First-principles data

MoH2Cp2 adsorbed on Mo(110) / r²SCAN+rVV10//rev-vdW-DF2 (remark: the same calculation in rev-vdW-DF2 missed its lab check on binding energies; some starts fell apart, so it may be short-lived) / adsorption Gibbs free energy ΔG$_{ads}$(T, p) at T = 200 °C and p = 10 Pa, harmonic approximation: -1.98 eV / adsorption Gibbs free energy ΔG$_{ads}$(T, p) at T = 300 °C and p = 10 Pa, harmonic approximation: -1.69 eV / adsorption Gibbs free energy ΔG$_{ads}$(T, p) at T = 400 °C and p = 10 Pa, harmonic approximation: -1.40 eV
gas-phase dipolar dissociation e⁻ + LuF → Lu⁺ + F⁻ + e⁻ / r²SCAN-D4//ωB97X-D3(BJ) (remark: not checked against measurements) / thermochemical onset at 0 K: 9.81 eV
amorphous InGaZnO4 of low density (5.24 g/cm³), Ga atom (bonded to 4 O; 3.78 Å from the defect) at interstitial H (charge -1; as H on metal; nearest metals In at 1.9 Å, In at 2.1 Å, Ga at 3.1 Å, Zn at 3.3 Å and Zn at 3.5 Å) / r2SCAN (remark: not checked against measurements; a learned potential made the glass; usually not the lowest form at this charge; without the cell's charged background, about 0.2 eV higher per unit of positive charge; with the core hole its sign may differ) / Ga 1s binding energy shift in the initial-state approximation, relative to the Ga mean in the pristine film: -0.33 eV / initial-state Ga 1s core-level binding energy shift relative to the same atom in the defect-free structure: -0.12 eV
wurtzite Al0.67Sc0.33N with Ca on 2.08% of the cation sites and Si on 2.08% of the cation sites, stress-free, one quasi-random Al30Sc16SiCaN48 cell, single domain / PBEsol (remark: not checked against measurements) / piezoelectric modulus e$_{33}$: 2.65 C/m2 / piezoelectric modulus e$_{31}$: -0.72 C/m2 / piezoelectric modulus e$_{15}$: -0.27 C/m2 / e$_{31}$,eff of a substrate-clamped thin film: -2.59 C/m2
a-SiO$_{2}$ after densification, reaction Si-O + HF → Si-F + H-O of one molecule with one Si-O bond, attack on Si bonded to 4 O, cleaving one typical 1.63 Å bond to O that bridges 2 Si at 131° / r²SCAN+rVV10 (remark: not checked against measurements; the glass is a bond-switching model) / energy of the pre-reaction complex relative to the gas-phase molecule and the bare glass: -0.41 eV
hydroxylated m-HfO$_{2}$($\bar{1}$11) with terminal and bridging OH coverages of 2.3 and 2.3 nm⁻², surface Hf atom (bonded to 6 O, and to O of the adsorbate; 1.6 Å below the adsorbate-free surface's top heavy atom) beside intact adsorbed benzaldehyde, adsorption density 0.76 nm⁻² / HSE06 ΔSCF on r²SCAN+rVV10 geometries (remark: its lab check passed, but had no case like this; its calibration, in a metal, may not carry over; less sure for a transition metal in a compound) / Hf 4f7/2 core ionization energy (relative to the vacuum level of the surface with no adsorbate, calibrated using one experimental peak): 21.65 eV
cubic Rh (#225), Al solute / r2SCAN (remark: this method missed its lab check on differences between solutes) / equilibrium activation energy for diffusion by the vacancy mechanism, relative to its most stable site: 3.49 eV
gaseous V(O)Me3 / PBE0-D3(BJ) / μ: 2.36 D / energy of the highest occupied molecular orbital: -8.24 eV / calculated HOMO/LUMO gap, ΔE$_{H}$-L: 6.10 eV / ZPVE: 281.9 kJ/mol / standard molar entropy at 298 K: 385 J/(mol K) / harmonic frequency of the strongest IR band: 1127 cm-1
P21/c HfO$_{2}$ with 3.12% of the cations replaced by Al and 3.12% by Ta, stress-free, Hf$_{30}$AlTaO$_{64}$ SQS supercell, one configuration / r²SCAN+rVV10 (remark: not checked against measurements) / minimum pseudocubic lattice parameter: 5.078 Å / intermediate axis length of the pseudocubic unit cell: 5.155 Å / longest pseudocubic lattice parameter: 5.264 Å
surface reaction SiHCl$_{2}$_ads → SiCl$_{2}$_ads + H_ads on single-crystal Ru(0001) / optB88-vdW//rev-vdW-DF2 (remark: not checked against measurements) / reaction energy at infinite separation of the adsorbed species: -0.14 eV
VN(110)/FE-Hf$_{0.5}$Zr$_{0.5}$O$_{2}$(001) (Pca2_1)/VN(110) junction at zero bias (short circuit), 8 cation planes thick, ordered alloy, rock-salt VN strained to fit the film, single domain, polarization counted from cubic fluorite, at the interface that the polarization points toward / r²SCAN+rVV10 (remark: not checked against measurements; the electrode is strained by up to 6.4%; an electrode reconstructed; an interface reacted; the film reconstructed here) / surface density of contacts between the film's O and the electrode's V: 12.6 per nm² / smallest interatomic separation between film-side O and electrode-side V: 2.00 Å / avg. contact length, film O to electrode V: 2.11 Å / surface density of contacts between the film's Hf and the electrode's N: 5.0 per nm² / smallest interatomic separation between film-side Hf and electrode-side N: 2.15 Å / avg. contact length, film Hf to electrode N: 2.23 Å
the aqueous cleavage of the Si-H bond of Si(GeH3)(SiH3)2-H (a cluster model of SiGe) by F⁻, 3 further explicit waters, etchant at 1 mol/L, associative path / ωB97M-V/SMD//B3LYP-D4 (remark: this method missed its lab check; the change with temperature is unreliable) / Δ‡G at 80 °C (greatest increase from the reactants or any preceding local minimum): 141.4 kJ/mol / decadic logarithm of the Eyring–Polanyi rate per bond in s⁻¹ at 80 °C with etchant at 1 mol dm⁻³: -8.0
hydroxylated β-Ga$_{2}$O$_{3}$(010) surface with 5.8 terminal and 5.8 bridging OH groups per nm², C atom (in C6H18HfN3; bonded to 3 H and N; one of 6 alike) of the adsorbed product of the step O-H* + Hf(NMe2)4 → O-Hf(NMe2)3* + HNMe2, adsorption density 0.73 nm⁻² / HSE06 ΔSCF on r²SCAN+rVV10 geometries (remark: its lab check passed, but had no case like this; the product may have lower forms) / C 1s core ionization energy (relative to the vacuum level of the surface with no adsorbate, calibrated using one experimental peak): 290.09 eV
gaseous HfF2(OH), name: difluoro(hydroxo)hafnium / ωB97M-V//ωB97X-D3(BJ) (remark: not checked against measurements) / vertical ionisation energy (VIE): 7.71 eV / AIE: 7.40 eV / vertical electron affinity EA_v: 0.87 eV / adiabatic electron affinity EA_ad: 0.94 eV / vertical detachment energy (VDE) of the anion: 1.25 eV
the reaction CH3Cl* → CH3* + Cl* on Ni/Si-terminated NiSi(010) (axes b < a < c) / optB88-vdW//rev-vdW-DF2 (remark: not checked against measurements) / reaction energy at infinite separation of the adsorbed species: -2.04 eV
yttrium-doped wurtzite GaN (16.7% of cation sites), ε = +2% (biaxial), (0001) film, Ga$_{40}$Y$_{8}$N$_{48}$ SQS supercell, collective wurtzite-to-wurtzite inversion via the layered-hexagonal geometry / HSE06 on r²SCAN+rVV10 geometries (remark: not checked against measurements) / energy barrier for polarization reversal: 365.7 meV per formula unit